an isolated pair of neutral H and Kr atoms, lowest electronic state found, relative to the separate atoms by scalar-relativistic Hartree-Fock (remark: not checked against measurements) -> interaction energy ΔE_int at 1.2 Å 5.726 eV, interaction energy ΔE_int at 1.3 Å 4.419 eV, interaction energy ΔE_int at 1.4 Å 3.429 eV, interaction energy ΔE_int at 1.5 Å 2.673 eV, interaction energy ΔE_int at 1.6 Å 2.090 eV, interaction energy ΔE_int at 1.8 Å 1.278 eV
neutral C atom interacting with a neutral Mg atom in vacuum, lowest electronic state found, relative to the separate atoms by scalar-relativistic CCSD(T) (remark: not checked against measurements) -> interaction energy ΔE_int at 0.7 Å 77.16 eV, interaction energy ΔE_int at 0.8 Å 50.06 eV, interaction energy ΔE_int at 0.9 Å 34.18 eV, interaction energy ΔE_int at 1 Å 24.07 eV, interaction energy ΔE_int at 1.1 Å 17.09 eV, interaction energy ΔE_int at 1.2 Å 11.88 eV
neutral Rb atom interacting with a neutral W atom in vacuum, lowest electronic state found, relative to the separate atoms by scalar-relativistic Hartree-Fock (remark: not checked against measurements) -> interaction energy ΔE_int at 0.8 Å 579.7 eV, interaction energy ΔE_int at 0.9 Å 364.1 eV, interaction energy ΔE_int at 1 Å 234.2 eV
an isolated pair of neutral Ar and K atoms, lowest electronic state found, relative to the separate atoms by scalar-relativistic MP2 (remark: not checked against measurements) -> interaction energy ΔE_int at 1 Å 96.00 eV, interaction energy ΔE_int at 1.1 Å 67.71 eV, interaction energy ΔE_int at 1.2 Å 50.33 eV, interaction energy ΔE_int at 1.3 Å 37.93 eV, interaction energy ΔE_int at 1.4 Å 27.81 eV, interaction energy ΔE_int at 1.5 Å 20.52 eV
neutral Tc atom interacting with a neutral Au atom in vacuum, lowest electronic state found, relative to the separate atoms by scalar-relativistic r2SCAN (remark: not checked against measurements) -> interaction energy ΔE_int at 0.4 Å 7728.0 eV, interaction energy ΔE_int at 0.45 Å 5376.1 eV, interaction energy ΔE_int at 0.5 Å 3825.5 eV, interaction energy ΔE_int at 0.6 Å 2090.0 eV, interaction energy ΔE_int at 0.7 Å 1210.4 eV, interaction energy ΔE_int at 0.8 Å 711.7 eV
neutral F atom interacting with a neutral Si atom in vacuum, lowest electronic state found, relative to the separate atoms by scalar-relativistic ωB97M-V (remark: not checked against measurements) -> interaction energy ΔE_int at 1.4 Å -5.180 eV
neutral K atom interacting with a neutral Pt atom in vacuum, lowest electronic state found, relative to the separate atoms by scalar-relativistic Hartree-Fock (remark: not checked against measurements; lacks spin-orbit coupling, which matters here) -> interaction energy ΔE_int at 1 Å 149.8 eV, interaction energy ΔE_int at 1.1 Å 95.92 eV, interaction energy ΔE_int at 1.2 Å 62.19 eV, interaction energy ΔE_int at 1.3 Å 40.42 eV, interaction energy ΔE_int at 1.4 Å 26.20 eV, interaction energy ΔE_int at 1.5 Å 16.94 eV
neutral S atom interacting with a neutral Cr atom in vacuum, lowest electronic state found, relative to the separate atoms by scalar-relativistic r2SCAN (remark: not checked against measurements) -> interaction energy ΔE_int at 1.1 Å 40.73 eV, interaction energy ΔE_int at 1.2 Å 25.74 eV, interaction energy ΔE_int at 1.3 Å 15.45 eV, interaction energy ΔE_int at 1.4 Å 8.604 eV, interaction energy ΔE_int at 1.5 Å 3.896 eV, interaction energy ΔE_int at 1.6 Å 0.781 eV
neutral Ni atom interacting with a neutral Mo atom in vacuum, lowest electronic state found, relative to the separate atoms by scalar-relativistic LDA (remark: not checked against measurements) -> interaction energy ΔE_int at 2 Å -3.182 eV, interaction energy ΔE_int at 2.2 Å -3.133 eV
neutral Nb atom interacting with a neutral Ag atom in vacuum, lowest electronic state found, relative to the separate atoms by scalar-relativistic MP2 (remark: not checked against measurements) -> interaction energy ΔE_int at 1.6 Å 13.53 eV, interaction energy ΔE_int at 1.8 Å 4.975 eV, interaction energy ΔE_int at 2 Å 1.292 eV, interaction energy ΔE_int at 2.2 Å -0.516 eV, interaction energy ΔE_int at 2.4 Å -1.289 eV
neutral Sc atom interacting with a neutral Zn atom in vacuum, lowest electronic state found, relative to the separate atoms by scalar-relativistic CCSD(T) (remark: not checked against measurements) -> interaction energy ΔE_int at 1.8 Å 4.870 eV, interaction energy ΔE_int at 2 Å 2.621 eV, interaction energy ΔE_int at 2.2 Å 1.500 eV, interaction energy ΔE_int at 2.4 Å 0.777 eV, interaction energy ΔE_int at 2.6 Å 0.352 eV
neutral Cr atom interacting with a neutral Ru atom in vacuum, lowest electronic state found, relative to the separate atoms by scalar-relativistic Hartree-Fock (remark: not checked against measurements) -> interaction energy ΔE_int at 0.6 Å 978.5 eV, interaction energy ΔE_int at 0.7 Å 534.5 eV, interaction energy ΔE_int at 0.8 Å 299.4 eV, interaction energy ΔE_int at 0.9 Å 174.9 eV, interaction energy ΔE_int at 1 Å 105.6 eV, interaction energy ΔE_int at 1.1 Å 64.92 eV
neutral La atom interacting with a neutral Pt atom in vacuum, lowest electronic state found, relative to the separate atoms by scalar-relativistic LDA (remark: not checked against measurements; lacks spin-orbit coupling, which matters here) -> interaction energy ΔE_int at 1.2 Å 119.6 eV, interaction energy ΔE_int at 1.3 Å 72.02 eV, interaction energy ΔE_int at 1.4 Å 42.15 eV, interaction energy ΔE_int at 1.5 Å 23.21 eV, interaction energy ΔE_int at 1.6 Å 11.07 eV, interaction energy ΔE_int at 1.8 Å -1.559 eV
neutral Fe atom interacting with a neutral Rh atom in vacuum, lowest electronic state found, relative to the separate atoms by scalar-relativistic LDA (remark: not checked against measurements) -> interaction energy ΔE_int at 2 Å -5.111 eV
neutral Be atom interacting with a neutral I atom in vacuum, lowest electronic state found, relative to the separate atoms by scalar-relativistic r2SCAN (remark: not checked against measurements) -> interaction energy ΔE_int at 1.6 Å 1.548 eV, interaction energy ΔE_int at 1.8 Å -1.623 eV, interaction energy ΔE_int at 2 Å -2.838 eV
neutral Si atom interacting with a neutral Tc atom in vacuum, lowest electronic state found, relative to the separate atoms by scalar-relativistic r2SCAN (remark: not checked against measurements) -> interaction energy ΔE_int at 0.2 Å 10929.9 eV, interaction energy ΔE_int at 0.25 Å 6693.8 eV, interaction energy ΔE_int at 0.3 Å 4379.6 eV, interaction energy ΔE_int at 0.35 Å 3036.5 eV, interaction energy ΔE_int at 0.4 Å 2183.7 eV, interaction energy ΔE_int at 0.45 Å 1568.7 eV
neutral Ga atom interacting with a neutral Mo atom in vacuum, lowest electronic state found, relative to the separate atoms by scalar-relativistic Hartree-Fock (remark: not checked against measurements) -> interaction energy ΔE_int at 1.3 Å 43.86 eV, interaction energy ΔE_int at 1.4 Å 29.69 eV, interaction energy ΔE_int at 1.5 Å 20.17 eV, interaction energy ΔE_int at 1.6 Å 13.89 eV, interaction energy ΔE_int at 1.8 Å 6.680 eV, interaction energy ΔE_int at 2 Å 3.079 eV
neutral Fe atom interacting with a neutral Lu atom in vacuum, lowest electronic state found, relative to the separate atoms by scalar-relativistic MP2 (remark: not checked against measurements; less sure, as one determinant describes the pair poorly) -> interaction energy ΔE_int at 1.8 Å 2.384 eV
neutral P atom interacting with a neutral Cl atom in vacuum, lowest electronic state found, relative to the separate atoms by scalar-relativistic r2SCAN (remark: not checked against measurements) -> interaction energy ΔE_int at 0.15 Å 9224.5 eV, interaction energy ΔE_int at 0.2 Å 5321.8 eV, interaction energy ΔE_int at 0.25 Å 3346.2 eV, interaction energy ΔE_int at 0.3 Å 2272.1 eV, interaction energy ΔE_int at 0.35 Å 1651.8 eV, interaction energy ΔE_int at 0.4 Å 1202.1 eV
neutral Mn atom interacting with a neutral Y atom in vacuum, lowest electronic state found, relative to the separate atoms by scalar-relativistic MP2 (remark: not checked against measurements) -> interaction energy ΔE_int at 0.35 Å 4429.6 eV, interaction energy ΔE_int at 0.4 Å 3057.2 eV, interaction energy ΔE_int at 0.45 Å 2193.8 eV, interaction energy ΔE_int at 0.5 Å 1607.9 eV, interaction energy ΔE_int at 0.6 Å 905.4 eV, interaction energy ΔE_int at 0.8 Å 297.6 eV
neutral Be atom interacting with a neutral Rh atom in vacuum, lowest electronic state found, relative to the separate atoms by scalar-relativistic ωB97M-V (remark: not checked against measurements) -> interaction energy ΔE_int at 0.4 Å 730.9 eV, interaction energy ΔE_int at 0.45 Å 524.8 eV, interaction energy ΔE_int at 0.5 Å 386.1 eV, interaction energy ΔE_int at 0.6 Å 221.2 eV, interaction energy ΔE_int at 0.7 Å 131.1 eV, interaction energy ΔE_int at 0.8 Å 77.84 eV
neutral Cd atom interacting with a neutral I atom in vacuum, lowest electronic state found, relative to the separate atoms by scalar-relativistic PBE0 (remark: not checked against measurements) -> interaction energy ΔE_int at 0.35 Å 9349.6 eV, interaction energy ΔE_int at 0.4 Å 6513.9 eV, interaction energy ΔE_int at 0.45 Å 4730.8 eV, interaction energy ΔE_int at 0.5 Å 3513.8 eV, interaction energy ΔE_int at 0.6 Å 1993.0 eV, interaction energy ΔE_int at 0.7 Å 1162.7 eV
neutral H atom interacting with a neutral Ir atom in vacuum, lowest electronic state found, relative to the separate atoms by scalar-relativistic LDA (remark: not checked against measurements) -> interaction energy ΔE_int at 0.3 Å 512.6 eV, interaction energy ΔE_int at 0.35 Å 352.3 eV, interaction energy ΔE_int at 0.4 Å 249.2 eV
neutral V atom interacting with a neutral Lu atom in vacuum, lowest electronic state found, relative to the separate atoms by scalar-relativistic CCSD(T) (remark: not checked against measurements) -> interaction energy ΔE_int at 0.35 Å 6065.9 eV, interaction energy ΔE_int at 0.4 Å 4120.3 eV, interaction energy ΔE_int at 0.45 Å 2852.5 eV, interaction energy ΔE_int at 0.5 Å 2026.9 eV, interaction energy ΔE_int at 0.6 Å 1093.6 eV, interaction energy ΔE_int at 0.7 Å 617.7 eV
an isolated pair of neutral Cr and In atoms, lowest electronic state found, relative to the separate atoms by scalar-relativistic Hartree-Fock (remark: not checked against measurements) -> interaction energy ΔE_int at 0.25 Å 11904.4 eV, interaction energy ΔE_int at 0.3 Å 7647.1 eV, interaction energy ΔE_int at 0.35 Å 5148.3 eV, interaction energy ΔE_int at 0.4 Å 3598.4 eV, interaction energy ΔE_int at 0.45 Å 2600.4 eV, interaction energy ΔE_int at 0.5 Å 1928.9 eV
an isolated pair of neutral Rb and La atoms, lowest electronic state found, relative to the separate atoms by scalar-relativistic r2SCAN (remark: not checked against measurements; r2SCAN's free La atom has a configuration that isn't the lowest in CCSD(T)) -> interaction energy ΔE_int at 3 Å -0.136 eV, interaction energy ΔE_int at 3.25 Å -0.370 eV
neutral La atom interacting with a neutral Os atom in vacuum, lowest electronic state found, relative to the separate atoms by scalar-relativistic PBE0 (remark: not checked against measurements) -> interaction energy ΔE_int at 0.9 Å 511.7 eV, interaction energy ΔE_int at 1 Å 314.1 eV
neutral Na atom interacting with a neutral Y atom in vacuum, lowest electronic state found, relative to the separate atoms by scalar-relativistic ωB97M-V (remark: not checked against measurements) -> interaction energy ΔE_int at 1.8 Å 5.215 eV, interaction energy ΔE_int at 2 Å 2.871 eV, interaction energy ΔE_int at 2.2 Å 1.649 eV, interaction energy ΔE_int at 2.4 Å 0.961 eV, interaction energy ΔE_int at 2.6 Å 0.553 eV, interaction energy ΔE_int at 2.8 Å 0.147 eV
neutral C atom interacting with a neutral Hf atom in vacuum, lowest electronic state found, relative to the separate atoms by scalar-relativistic r2SCAN (remark: not checked against measurements) -> interaction energy ΔE_int at 0.2 Å 6932.1 eV, interaction energy ΔE_int at 0.25 Å 4206.8 eV, interaction energy ΔE_int at 0.3 Å 2736.1 eV, interaction energy ΔE_int at 0.35 Å 1846.8 eV, interaction energy ΔE_int at 0.4 Å 1276.5 eV, interaction energy ΔE_int at 0.45 Å 904.0 eV
neutral Ar atom interacting with a neutral Xe atom in vacuum, lowest electronic state found, relative to the separate atoms by scalar-relativistic ωB97M-V (remark: the same calculation in r2SCAN missed its lab check on noble gases' repulsion below 80 eV) -> interaction energy ΔE_int at 0.6 Å 1008.2 eV, interaction energy ΔE_int at 0.7 Å 612.9 eV, interaction energy ΔE_int at 0.8 Å 399.5 eV, interaction energy ΔE_int at 0.9 Å 271.9 eV, interaction energy ΔE_int at 1 Å 190.5 eV, interaction energy ΔE_int at 1.1 Å 135.0 eV
neutral V atom interacting with a neutral Kr atom in vacuum, lowest electronic state found, relative to the separate atoms by scalar-relativistic ωB97M-V (remark: not checked against measurements) -> interaction energy ΔE_int at 2 Å 2.483 eV, interaction energy ΔE_int at 2.2 Å 1.124 eV, interaction energy ΔE_int at 2.4 Å 0.556 eV, interaction energy ΔE_int at 2.6 Å 0.324 eV, interaction energy ΔE_int at 2.8 Å 0.219 eV, interaction energy ΔE_int at 3 Å 0.155 eV
neutral Y atom interacting with a neutral In atom in vacuum, lowest electronic state found, relative to the separate atoms by scalar-relativistic CCSD(T) (remark: not checked against measurements) -> interaction energy ΔE_int at 0.4 Å 5361.9 eV, interaction energy ΔE_int at 0.45 Å 3795.7 eV, interaction energy ΔE_int at 0.5 Å 2780.4 eV, interaction energy ΔE_int at 0.6 Å 1602.7 eV, interaction energy ΔE_int at 0.7 Å 962.6 eV, interaction energy ΔE_int at 0.8 Å 576.5 eV